Relaxed structures from a DFT study of a neutral Te atom on Si's site in H-covered Si(001)-2×1, strained by +3.0% in its plane

They can include metastable forms and reference structures, such as a clean host or a free molecule. Learned potentials proposed many of the starting structures, and made any amorphous part.

A slab (H48Si223Te), relaxed in r2SCAN+rVV10 with the first 64 atoms held:
272
Lattice="15.836 0 0 0 15.836 0 0 0 32.5" pbc="T T F"
H 1.154 1.98 6
H 2.805 1.98 6
H 5.113 1.98 6
H 6.764 1.98 6
H 9.072 1.98 6
H 10.723 1.98 6
H 13.031 1.98 6
H 14.682 1.98 6
H 1.154 5.939 6
H 2.805 5.939 6
H 5.113 5.939 6
H 6.764 5.939 6
H 9.072 5.939 6
H 10.723 5.939 6
H 13.031 5.939 6
H 14.682 5.939 6
H 1.154 9.898 6
H 2.805 9.898 6
H 5.113 9.898 6
H 6.764 9.898 6
H 9.072 9.898 6
H 10.723 9.898 6
H 13.031 9.898 6
H 14.682 9.898 6
H 1.154 13.857 6
H 2.805 13.857 6
H 5.113 13.857 6
H 6.764 13.857 6
H 9.072 13.857 6
H 10.723 13.857 6
H 13.031 13.857 6
H 14.682 13.857 6
Si 0 1.98 6.942
Si 3.959 1.98 6.942
Si 7.918 1.98 6.942
Si 11.877 1.98 6.942
Si 0 5.939 6.942
Si 3.959 5.939 6.942
Si 7.918 5.939 6.942
Si 11.877 5.939 6.942
Si 0 9.898 6.942
Si 3.959 9.898 6.942
Si 7.918 9.898 6.942
Si 11.877 9.898 6.942
Si 0 13.857 6.942
Si 3.959 13.857 6.942
Si 7.918 13.857 6.942
Si 11.877 13.857 6.942
Si 0 0 8.273
Si 3.959 0 8.273
Si 7.918 0 8.273
Si 11.877 0 8.273
Si 0 3.959 8.273
Si 3.959 3.959 8.273
Si 7.918 3.959 8.273
Si 11.877 3.959 8.273
Si 0 7.918 8.273
Si 3.959 7.918 8.273
Si 7.918 7.918 8.273
Si 11.877 7.918 8.273
Si 0 11.877 8.273
Si 3.959 11.877 8.273
Si 7.918 11.877 8.273
Si 11.877 11.877 8.273
Si 1.98 0.003 9.596
Si 5.939 0.001 9.604
Si 9.898 0.001 9.597
Si 13.856 0.001 9.604
Si 1.98 3.96 9.597
Si 5.939 3.96 9.604
Si 9.897 3.96 9.598
Si 13.856 3.96 9.604
Si 1.98 7.917 9.597
Si 5.939 7.917 9.604
Si 9.898 7.917 9.598
Si 13.856 7.917 9.604
Si 1.98 11.874 9.596
Si 5.939 11.876 9.604
Si 9.898 11.876 9.597
Si 13.856 11.876 9.604
Si 1.979 1.983 10.923
Si 5.939 1.981 10.935
Si 9.897 1.981 10.923
Si 13.856 1.981 10.935
Si 1.98 5.939 10.923
Si 5.939 5.939 10.936
Si 9.898 5.938 10.924
Si 13.856 5.938 10.936
Si 1.979 9.894 10.923
Si 5.939 9.896 10.935
Si 9.898 9.896 10.923
Si 13.856 9.896 10.935
Si 1.979 13.857 10.914
Si 5.938 13.857 10.933
Si 9.898 13.857 10.92
Si 13.857 13.856 10.932
Si 0.011 13.856 12.248
Si 3.948 13.857 12.248
Si 0.007 1.983 12.257
Si 3.952 1.983 12.257
Si 7.925 1.981 12.257
Si 11.87 1.981 12.257
Si 0.007 5.938 12.258
Si 3.952 5.939 12.258
Si 7.925 5.938 12.258
Si 11.87 5.939 12.259
Si 0.007 9.894 12.257
Si 3.952 9.894 12.257
Si 7.925 9.896 12.257
Si 11.87 9.896 12.257
Si 7.925 13.856 12.253
Si 11.87 13.857 12.253
Si 3.945 -0.001 13.576
Si 7.927 -0.001 13.581
Si 11.868 0 13.581
Si 0.009 3.962 13.589
Si 3.95 3.963 13.589
Si 7.928 3.96 13.588
Si 11.867 3.96 13.589
Si 0.009 7.914 13.589
Si 3.95 7.915 13.589
Si 7.928 7.917 13.589
Si 11.867 7.917 13.588
Si 0.014 11.878 13.576
Si 3.946 11.879 13.576
Si 7.927 11.877 13.581
Si 11.868 11.878 13.581
Si 0.013 15.834 13.576
Si 1.979 0 14.93
Si 9.898 -0.002 14.931
Si 1.98 3.96 14.937
Si 5.941 3.961 14.895
Si 9.898 3.957 14.938
Si 13.854 3.961 14.895
Si 1.979 7.917 14.937
Si 5.941 7.916 14.895
Si 9.898 7.92 14.938
Si 13.854 7.916 14.895
Si 1.98 11.877 14.93
Si 5.932 11.883 14.875
Si 9.897 11.879 14.931
Si 13.863 11.882 14.876
Si 5.932 15.831 14.875
Si 13.863 15.831 14.875
Si 5.927 1.969 16.194
Si 13.869 1.969 16.194
Si 5.944 5.938 16.222
Si 13.851 5.939 16.223
Si 5.926 9.908 16.194
Si 13.868 9.908 16.194
Si 5.934 13.857 16.197
Si 13.861 13.856 16.197
Si 1.98 1.979 16.271
Si 9.898 1.976 16.271
Si 1.98 5.939 16.278
Si 9.898 5.939 16.276
Si 1.979 9.898 16.271
Si 9.897 9.901 16.271
Si 1.979 13.857 16.267
Si 9.898 13.857 16.271
Si 7.873 1.957 17.545
Si 11.923 1.958 17.545
Si 7.872 9.919 17.545
Si 11.922 9.92 17.545
Si 3.994 1.974 17.56
Si 15.802 1.973 17.56
Si 3.997 5.938 17.57
Si 7.895 5.938 17.581
Si 11.9 5.939 17.581
Si 15.798 5.939 17.57
Si 3.993 9.904 17.56
Si 15.801 9.903 17.56
Si 3.994 13.856 17.557
Si 7.874 13.857 17.554
Si 11.921 13.857 17.554
Si 15.801 13.857 17.557
Si 7.844 3.927 18.866
Si 11.952 3.927 18.866
Si 4.006 3.954 18.888
Si 15.789 3.954 18.888
Si 4.007 7.923 18.887
Si 7.843 7.95 18.866
Si 15.789 7.923 18.888
Si 11.951 7.95 18.866
Si 4.007 11.881 18.887
Si 7.864 11.887 18.886
Si 11.931 11.887 18.886
Si 15.788 11.881 18.887
Si 4.007 15.832 18.887
Si 7.864 15.826 18.886
Si 11.931 15.826 18.887
Si 15.788 15.832 18.887
Si 9.898 3.607 19.962
Si 9.897 8.27 19.962
Si 1.98 3.951 20.103
Si 1.98 7.926 20.103
Si 1.98 11.881 20.102
Si 9.898 11.936 20.088
Si 1.979 15.832 20.102
Si 9.897 15.777 20.088
Si 5.935 3.94 20.323
Si 13.86 3.942 20.323
Si 5.935 7.935 20.323
Si 13.86 7.937 20.323
Si 5.936 11.888 20.317
Si 13.86 11.889 20.318
Si 5.936 15.824 20.317
Si 13.86 15.825 20.318
Te 9.898 5.939 21.224
Si 9.898 1.843 21.409
Si 1.98 1.973 21.383
Si 1.98 5.939 21.37
Si 1.98 9.904 21.383
Si 9.898 10.034 21.409
Si 1.98 13.857 21.387
Si 9.898 13.856 21.384
Si 5.934 1.962 21.69
Si 13.862 1.963 21.69
Si 5.907 5.938 21.662
Si 13.889 5.939 21.662
Si 5.934 9.914 21.69
Si 13.862 9.915 21.69
Si 5.939 13.856 21.697
Si 13.856 13.857 21.697
Si 8.046 1.939 22.867
Si 11.749 1.939 22.867
Si 0.135 1.972 22.876
Si 3.824 1.972 22.876
Si 0.146 5.938 22.876
Si 3.814 5.939 22.876
Si 0.135 9.905 22.876
Si 3.824 9.906 22.876
Si 8.046 9.937 22.868
Si 11.749 9.938 22.868
Si 0.133 13.856 22.878
Si 3.826 13.857 22.878
Si 8.053 13.856 22.873
Si 11.742 13.857 22.874
Si 7.943 5.938 22.972
Si 11.854 5.939 22.974
Si 8.695 3.921 24.003
Si 11.101 3.92 24.004
Si 0.77 3.953 24.046
Si 3.19 3.953 24.046
Si 0.77 7.924 24.046
Si 3.19 7.924 24.046
Si 8.695 7.956 24.003
Si 11.101 7.957 24.004
Si 0.771 11.88 24.055
Si 3.189 11.881 24.055
Si 8.689 11.896 24.057
Si 11.105 11.896 24.057
Si 0.771 15.832 24.055
Si 3.188 15.833 24.055
Si 8.69 15.817 24.057
Si 11.106 15.818 24.057
H 8.199 3.95 25.413
H 11.595 3.948 25.414
H 8.199 7.927 25.413
H 11.594 7.93 25.414
H 0.274 0.001 25.464
H 3.685 0.001 25.464
H 0.277 3.963 25.456
H 3.684 3.963 25.456
H 0.276 7.914 25.456
H 3.683 7.914 25.456
H 0.274 11.876 25.464
H 3.686 11.876 25.464
H 8.187 11.888 25.464
H 11.607 11.888 25.464
H 8.188 15.825 25.464
H 11.607 15.825 25.464

A slab (H48Si223Te), relaxed in r2SCAN+rVV10 with the first 64 atoms held:
272
Lattice="15.836 0 0 0 15.836 0 0 0 32.5" pbc="T T F"
H 1.154 1.98 6
H 2.805 1.98 6
H 5.113 1.98 6
H 6.764 1.98 6
H 9.072 1.98 6
H 10.723 1.98 6
H 13.031 1.98 6
H 14.682 1.98 6
H 1.154 5.939 6
H 2.805 5.939 6
H 5.113 5.939 6
H 6.764 5.939 6
H 9.072 5.939 6
H 10.723 5.939 6
H 13.031 5.939 6
H 14.682 5.939 6
H 1.154 9.898 6
H 2.805 9.898 6
H 5.113 9.898 6
H 6.764 9.898 6
H 9.072 9.898 6
H 10.723 9.898 6
H 13.031 9.898 6
H 14.682 9.898 6
H 1.154 13.857 6
H 2.805 13.857 6
H 5.113 13.857 6
H 6.764 13.857 6
H 9.072 13.857 6
H 10.723 13.857 6
H 13.031 13.857 6
H 14.682 13.857 6
Si 0 1.98 6.942
Si 3.959 1.98 6.942
Si 7.918 1.98 6.942
Si 11.877 1.98 6.942
Si 0 5.939 6.942
Si 3.959 5.939 6.942
Si 7.918 5.939 6.942
Si 11.877 5.939 6.942
Si 0 9.898 6.942
Si 3.959 9.898 6.942
Si 7.918 9.898 6.942
Si 11.877 9.898 6.942
Si 0 13.857 6.942
Si 3.959 13.857 6.942
Si 7.918 13.857 6.942
Si 11.877 13.857 6.942
Si 0 0 8.273
Si 3.959 0 8.273
Si 7.918 0 8.273
Si 11.877 0 8.273
Si 0 3.959 8.273
Si 3.959 3.959 8.273
Si 7.918 3.959 8.273
Si 11.877 3.959 8.273
Si 0 7.918 8.273
Si 3.959 7.918 8.273
Si 7.918 7.918 8.273
Si 11.877 7.918 8.273
Si 0 11.877 8.273
Si 3.959 11.877 8.273
Si 7.918 11.877 8.273
Si 11.877 11.877 8.273
Si 1.98 0 9.597
Si 5.939 0 9.603
Si 9.897 0 9.597
Si 13.856 0 9.599
Si 1.98 3.959 9.597
Si 5.939 3.959 9.604
Si 9.897 3.959 9.597
Si 13.857 3.959 9.604
Si 1.98 7.918 9.598
Si 5.939 7.918 9.605
Si 9.897 7.918 9.598
Si 13.857 7.918 9.604
Si 1.98 11.877 9.597
Si 5.939 11.877 9.604
Si 9.897 11.877 9.597
Si 13.856 11.877 9.604
Si 1.98 1.979 10.923
Si 5.939 1.979 10.935
Si 9.897 1.979 10.923
Si 13.857 1.976 10.929
Si 1.98 5.938 10.923
Si 5.939 5.938 10.935
Si 9.897 5.938 10.923
Si 13.856 5.939 10.934
Si 1.98 9.898 10.923
Si 5.938 9.898 10.935
Si 9.897 9.898 10.923
Si 13.857 9.897 10.934
Si 1.98 13.857 10.922
Si 5.938 13.857 10.935
Si 9.897 13.857 10.923
Si 13.856 13.86 10.929
Si 0.005 1.975 12.251
Si 3.952 1.978 12.257
Si 7.925 1.978 12.256
Si 11.873 1.977 12.251
Si 0.007 5.937 12.256
Si 3.952 5.937 12.257
Si 7.925 5.936 12.258
Si 11.87 5.938 12.256
Si 0.007 9.898 12.256
Si 3.952 9.9 12.258
Si 7.925 9.899 12.257
Si 11.87 9.899 12.256
Si 0.004 13.859 12.251
Si 3.952 13.858 12.256
Si 7.925 13.858 12.257
Si 11.872 13.861 12.251
Si 0.01 -0.001 13.583
Si 3.95 0 13.585
Si 7.927 0 13.585
Si 11.867 0.001 13.583
Si 0.005 3.953 13.576
Si 3.947 3.956 13.584
Si 7.93 3.956 13.584
Si 11.872 3.953 13.576
Si 0.011 7.917 13.584
Si 3.948 7.918 13.582
Si 7.929 7.918 13.582
Si 11.867 7.918 13.584
Si 0.005 11.883 13.575
Si 3.947 11.88 13.584
Si 7.93 11.88 13.583
Si 11.872 11.884 13.576
Si 1.981 0 14.935
Si 5.939 0 14.89
Si 9.896 0 14.935
Si 13.857 0 14.887
Si 1.97 3.944 14.925
Si 9.907 3.942 14.925
Si 5.938 3.952 14.889
Si 13.856 3.956 14.887
Si 1.982 7.918 14.936
Si 5.938 7.918 14.881
Si 9.895 7.918 14.936
Si 13.857 7.918 14.89
Si 1.97 11.895 14.924
Si 5.939 11.884 14.889
Si 9.907 11.892 14.925
Si 13.857 11.88 14.887
Si 5.938 1.977 16.208
Si 13.856 1.979 16.204
Si 5.939 5.936 16.19
Si 13.857 5.936 16.204
Si 5.938 9.9 16.19
Si 13.856 9.9 16.204
Si 5.939 13.859 16.208
Si 13.857 13.857 16.204
Si 1.979 1.975 16.272
Si 9.898 1.974 16.271
Si 1.966 5.927 16.253
Si 9.912 5.927 16.254
Si 1.965 9.91 16.253
Si 9.911 9.909 16.253
Si 1.979 13.862 16.271
Si 9.898 13.861 16.272
Si 3.984 5.898 17.529
Si 7.894 5.899 17.529
Si 3.983 9.937 17.529
Si 7.893 9.938 17.529
Si 3.996 1.969 17.568
Si 7.881 1.971 17.568
Si 11.913 1.977 17.566
Si 15.8 1.978 17.565
Si 11.915 5.935 17.568
Si 15.799 5.936 17.568
Si 11.914 9.9 17.568
Si 15.798 9.901 17.568
Si 3.996 13.866 17.568
Si 7.881 13.867 17.568
Si 11.914 13.857 17.565
Si 15.8 13.858 17.565
Si 3.75 7.919 18.698
Si 8.126 7.919 18.698
Si 4.01 -0.001 18.9
Si 7.867 0 18.9
Si 11.926 -0.001 18.889
Si 15.787 0 18.889
Si 4.01 3.946 18.894
Si 7.865 3.947 18.893
Si 11.928 3.956 18.892
Si 15.784 3.957 18.891
Si 11.952 7.917 18.89
Si 15.761 7.918 18.89
Si 4.011 11.889 18.893
Si 7.867 11.89 18.893
Si 11.929 11.879 18.891
Si 15.785 11.88 18.892
Si 1.978 0 20.109
Si 9.899 0 20.108
Si 1.978 3.953 20.107
Si 9.898 3.953 20.107
Si 1.921 7.918 20.13
Si 9.957 7.917 20.131
Si 1.979 11.883 20.107
Si 9.899 11.882 20.107
Si 5.939 0 20.341
Si 13.857 0 20.318
Si 5.938 3.9 20.326
Si 13.856 3.958 20.328
Te 5.938 7.916 20.348
Si 13.857 7.918 20.327
Si 5.939 11.936 20.325
Si 13.857 11.878 20.328
Si 1.976 1.978 21.394
Si 9.903 1.977 21.394
Si 1.978 5.928 21.396
Si 9.898 5.928 21.396
Si 1.979 9.907 21.396
Si 9.899 9.907 21.396
Si 1.974 13.859 21.394
Si 9.901 13.858 21.394
Si 5.94 1.962 21.72
Si 13.858 1.974 21.691
Si 13.856 5.94 21.698
Si 13.857 9.896 21.698
Si 5.938 13.874 21.72
Si 13.855 13.861 21.691
Si 5.938 5.661 21.903
Si 5.939 10.17 21.898
Si 0.124 1.974 22.876
Si 3.816 1.978 22.892
Si 8.063 1.977 22.891
Si 11.755 1.974 22.877
Si 0.129 5.935 22.885
Si 3.791 5.91 22.931
Si 8.085 5.908 22.931
Si 11.747 5.935 22.884
Si 0.13 9.9 22.884
Si 3.793 9.926 22.93
Si 8.085 9.924 22.93
Si 11.748 9.9 22.885
Si 0.122 13.861 22.877
Si 3.814 13.859 22.891
Si 8.061 13.857 22.892
Si 11.753 13.861 22.876
Si 0.757 0 24.059
Si 3.175 0 24.065
Si 8.702 -0.001 24.065
Si 11.12 -0.001 24.059
Si 0.736 3.948 24.066
Si 3.149 3.933 24.095
Si 8.728 3.931 24.095
Si 11.142 3.947 24.066
Si 0.766 7.918 24.063
Si 3.189 7.918 24.079
Si 8.689 7.917 24.079
Si 11.111 7.917 24.063
Si 0.736 11.888 24.066
Si 3.15 11.903 24.094
Si 8.726 11.902 24.094
Si 11.14 11.887 24.066
H 0.255 0 25.466
H 3.67 -0.001 25.474
H 8.208 0 25.474
H 11.622 -0.001 25.466
H 3.648 3.934 25.504
H 8.23 3.932 25.503
H 0.219 3.951 25.468
H 11.658 3.951 25.468
H 0.267 7.918 25.471
H 3.685 7.918 25.488
H 8.192 7.918 25.488
H 11.61 7.918 25.471
H 0.221 11.884 25.468
H 3.648 11.902 25.502
H 8.228 11.9 25.503
H 11.656 11.884 25.468

A slab (H48Si223Te), relaxed in r2SCAN+rVV10 with the first 64 atoms held:
272
Lattice="15.836 0 0 0 15.836 0 0 0 32.5" pbc="T T F"
H 1.154 1.98 6
H 2.805 1.98 6
H 5.113 1.98 6
H 6.764 1.98 6
H 9.072 1.98 6
H 10.723 1.98 6
H 13.031 1.98 6
H 14.682 1.98 6
H 1.154 5.939 6
H 2.805 5.939 6
H 5.113 5.939 6
H 6.764 5.939 6
H 9.072 5.939 6
H 10.723 5.939 6
H 13.031 5.939 6
H 14.682 5.939 6
H 1.154 9.898 6
H 2.805 9.898 6
H 5.113 9.898 6
H 6.764 9.898 6
H 9.072 9.898 6
H 10.723 9.898 6
H 13.031 9.898 6
H 14.682 9.898 6
H 1.154 13.857 6
H 2.805 13.857 6
H 5.113 13.857 6
H 6.764 13.857 6
H 9.072 13.857 6
H 10.723 13.857 6
H 13.031 13.857 6
H 14.682 13.857 6
Si 0 1.98 6.942
Si 3.959 1.98 6.942
Si 7.918 1.98 6.942
Si 11.877 1.98 6.942
Si 0 5.939 6.942
Si 3.959 5.939 6.942
Si 7.918 5.939 6.942
Si 11.877 5.939 6.942
Si 0 9.898 6.942
Si 3.959 9.898 6.942
Si 7.918 9.898 6.942
Si 11.877 9.898 6.942
Si 0 13.857 6.942
Si 3.959 13.857 6.942
Si 7.918 13.857 6.942
Si 11.877 13.857 6.942
Si 0 0 8.273
Si 3.959 0 8.273
Si 7.918 0 8.273
Si 11.877 0 8.273
Si 0 3.959 8.273
Si 3.959 3.959 8.273
Si 7.918 3.959 8.273
Si 11.877 3.959 8.273
Si 0 7.918 8.273
Si 3.959 7.918 8.273
Si 7.918 7.918 8.273
Si 11.877 7.918 8.273
Si 0 11.877 8.273
Si 3.959 11.877 8.273
Si 7.918 11.877 8.273
Si 11.877 11.877 8.273
Si 1.979 0 9.595
Si 5.94 0 9.605
Si 9.897 0 9.598
Si 13.855 0 9.605
Si 1.98 3.96 9.596
Si 5.939 3.96 9.604
Si 9.897 3.96 9.598
Si 13.856 3.96 9.604
Si 1.98 7.918 9.596
Si 5.939 7.918 9.605
Si 9.897 7.918 9.598
Si 13.856 7.918 9.604
Si 1.98 11.876 9.596
Si 5.939 11.876 9.604
Si 9.897 11.876 9.598
Si 13.856 11.877 9.604
Si 1.98 1.98 10.917
Si 5.941 1.981 10.935
Si 9.897 1.98 10.922
Si 13.854 1.981 10.935
Si 1.98 5.939 10.92
Si 5.939 5.939 10.935
Si 9.898 5.939 10.923
Si 13.856 5.939 10.935
Si 1.98 9.897 10.92
Si 5.939 9.897 10.935
Si 9.897 9.897 10.923
Si 13.856 9.897 10.935
Si 1.98 13.856 10.917
Si 5.941 13.855 10.935
Si 9.897 13.856 10.922
Si 13.854 13.855 10.935
Si 0.009 1.98 12.251
Si 3.95 1.98 12.251
Si 7.928 1.981 12.259
Si 11.867 1.982 12.259
Si 0.008 5.939 12.254
Si 3.951 5.939 12.254
Si 7.927 5.939 12.258
Si 11.869 5.939 12.258
Si 0.008 9.897 12.254
Si 3.951 9.897 12.254
Si 7.926 9.897 12.258
Si 11.869 9.897 12.258
Si 0.009 13.856 12.25
Si 3.95 13.856 12.25
Si 7.928 13.854 12.259
Si 11.867 13.855 12.259
Si 0.013 0 13.575
Si 3.946 0 13.575
Si 7.929 0 13.583
Si 11.866 0 13.583
Si 0.014 3.958 13.577
Si 3.945 3.958 13.577
Si 7.93 3.962 13.589
Si 11.865 3.962 13.589
Si 0.013 7.918 13.581
Si 3.946 7.918 13.581
Si 7.928 7.918 13.586
Si 11.867 7.918 13.586
Si 0.014 11.878 13.577
Si 3.945 11.878 13.577
Si 7.93 11.874 13.589
Si 11.865 11.874 13.589
Si 1.979 0 14.926
Si 5.935 0 14.877
Si 9.898 0 14.934
Si 13.861 0 14.877
Si 1.98 3.958 14.93
Si 5.933 3.953 14.879
Si 9.898 3.963 14.947
Si 13.862 3.953 14.879
Si 1.98 7.918 14.933
Si 5.936 7.918 14.884
Si 9.898 7.918 14.937
Si 13.859 7.918 14.884
Si 1.98 11.878 14.93
Si 5.933 11.883 14.879
Si 9.898 11.873 14.947
Si 13.862 11.883 14.879
Si 5.931 1.975 16.194
Si 13.864 1.975 16.194
Si 5.921 5.935 16.192
Si 13.873 5.935 16.192
Si 5.922 9.901 16.192
Si 13.874 9.901 16.192
Si 5.931 13.861 16.194
Si 13.864 13.861 16.194
Si 1.979 1.978 16.264
Si 9.897 1.979 16.274
Si 1.979 5.937 16.268
Si 9.897 5.95 16.286
Si 1.98 9.899 16.268
Si 9.898 9.885 16.286
Si 1.98 13.858 16.264
Si 9.898 13.857 16.274
Si 7.872 1.97 17.55
Si 11.923 1.97 17.55
Si 7.861 5.91 17.547
Si 11.933 5.911 17.547
Si 7.862 9.925 17.547
Si 11.934 9.925 17.547
Si 7.872 13.866 17.55
Si 11.923 13.866 17.55
Si 3.992 1.976 17.555
Si 15.802 1.976 17.555
Si 3.989 5.935 17.56
Si 15.805 5.935 17.56
Si 3.99 9.901 17.56
Si 15.806 9.901 17.56
Si 3.993 13.86 17.555
Si 15.803 13.86 17.555
Si 7.609 7.918 18.79
Si 12.186 7.918 18.79
Si 4.006 0 18.885
Si 7.861 0 18.884
Si 11.934 0 18.884
Si 15.788 0 18.885
Si 7.845 3.941 18.883
Si 11.95 3.941 18.883
Si 4.002 3.954 18.881
Si 15.792 3.954 18.882
Si 3.98 7.918 18.88
Si 15.814 7.918 18.88
Si 4.002 11.882 18.882
Si 7.846 11.895 18.883
Si 11.951 11.895 18.883
Si 15.793 11.882 18.881
Si 9.897 3.863 20.044
Si 9.898 11.973 20.044
Si 1.979 0 20.099
Si 9.898 0 20.083
Si 1.979 3.954 20.098
Si 1.979 7.918 20.104
Te 9.897 7.918 20.094
Si 1.98 11.882 20.098
Si 5.934 0 20.316
Si 13.861 0 20.316
Si 5.923 3.944 20.315
Si 13.871 3.945 20.315
Si 5.924 11.891 20.315
Si 13.872 11.892 20.315
Si 5.851 7.918 20.355
Si 13.944 7.918 20.356
Si 9.897 1.943 21.37
Si 1.979 1.977 21.382
Si 1.979 5.934 21.377
Si 1.979 9.902 21.377
Si 1.979 13.859 21.382
Si 9.898 13.893 21.37
Si 9.897 5.685 21.456
Si 9.898 10.151 21.456
Si 5.934 1.972 21.69
Si 13.861 1.973 21.69
Si 5.916 5.916 21.684
Si 13.879 5.917 21.685
Si 5.916 9.919 21.684
Si 13.879 9.92 21.684
Si 5.934 13.863 21.69
Si 13.861 13.864 21.69
Si 0.135 1.976 22.874
Si 3.824 1.976 22.874
Si 8.052 1.97 22.858
Si 11.742 1.971 22.858
Si 0.144 5.931 22.878
Si 3.815 5.931 22.878
Si 8.023 5.915 22.869
Si 11.771 5.915 22.869
Si 0.144 9.905 22.878
Si 3.815 9.905 22.878
Si 8.024 9.921 22.869
Si 11.772 9.921 22.869
Si 0.135 13.86 22.874
Si 3.824 13.86 22.874
Si 8.052 13.865 22.858
Si 11.742 13.865 22.858
Si 8.69 0 24.034
Si 11.105 0 24.034
Si 8.687 3.942 24.035
Si 11.107 3.942 24.035
Si 0.77 7.918 24.045
Si 3.189 7.918 24.045
Si 8.694 7.918 23.973
Si 11.101 7.918 23.973
Si 8.687 11.894 24.035
Si 11.108 11.894 24.035
Si 0.771 0 24.051
Si 3.188 0 24.051
Si 0.771 3.951 24.053
Si 3.188 3.951 24.053
Si 0.771 11.885 24.053
Si 3.188 11.885 24.053
H 8.19 0 25.442
H 11.605 0 25.442
H 8.194 3.947 25.446
H 11.6 3.948 25.446
H 8.205 7.918 25.384
H 11.59 7.918 25.384
H 8.195 11.888 25.446
H 11.6 11.888 25.446
H 0.274 0 25.46
H 3.685 0 25.46
H 0.274 3.955 25.461
H 3.686 3.955 25.461
H 0.277 7.918 25.455
H 3.682 7.918 25.455
H 0.274 11.881 25.462
H 3.686 11.881 25.461
